Calculations on the reaction HfCl₃(OAc)(g) → HfCl₃(g) + OAc(g) with ωB97M-V//ωB97X-D3(BJ) (remark: not checked against measurements) yield a 0 K bond dissociation energy of 5.77 eV.

With PBEsol on r2SCAN geometries, we obtain for the I2 stacking fault on (0001) in GaN [P6₃mc] an electron potential energy discontinuity at the fault, positive if higher on the cation-face side of -0.179 eV.